Simulation summary

With r2SCAN, we obtain for cubic BAs (space group F-43m, No. 216) (pure shear stress on the (001) plane in the [110] direction) a bond distance r_B–As (bond with the largest elongation, shear strain 17.5%) of 2.226 Å, a bond distance r_B–As (bond with the largest elongation, shear strain 21%) of 2.273 Å, a bond distance r_B–As (bond with the largest elongation, shear strain 24.5%) of 2.337 Å, a bond distance r_B–As (bond with the largest elongation, shear strain 26.2%) of 2.380 Å, a bond distance r_B–As (bond with the largest elongation, shear strain 26.7%) of 2.396 Å and a bond distance r_B–As (bond with the largest elongation, shear strain 27.1%) of 2.410 Å.
With r2SCAN, we obtain for one chlorine atom introduced into the amorphous Al60Ti40 structure (in one cell, at the most stable site, with nearby atoms Ti 2.34, Ti 2.34, Ti 2.45, Ti 2.63, Al 2.66 Å away) (remark: a most stable site has a host atom moved to another place, and a lower one may have been missed; a learned potential made the glass) a Cl Bader charge of -1.00 e, an approximate partial atomic volume of chlorine of 20.6 Å^3, a change in supercell magnetic moment upon Cl insertion of -1.70 μ_B and a largest displacement magnitude among host atoms (on Al) of 2.05 Å.